Simulation summary

## SnAu2Sb [#166], (11-20) surface, film thickness 4.1 Å
r2SCAN+SOC results
E_vac − EF: 4.34 eV

## YAuBi2 [C2/m], Pt substituting for Au, 1 in 8
PBEsol results
unit-cell edge length a: 6.560 angstrom
b: 6.558 angstrom
length of lattice vector c: 9.954 angstrom
average distance from the dopant site to its 12 nearest neighbors: 3.111 angstrom
volumetric strain based on volume per atom: -0.288 %